DFT results

Li2SnS3 in C2/m by HSEsol → formation energy -1.01 eV per atom
Ir2AuAgO4 in R-3m by HSE06 → calculated least direct gap 1.87 eV
VRuO5 in C2/c by r²SCAN+U → largest atomic moment 1.16 μB, magnetisation 0.00 T, lead of parallel spins over the best other order -198 meV per magnetic atom
Ca2Fe3O7 in C2/m by r²SCAN+U → magnetic moment 0.00 μB per atom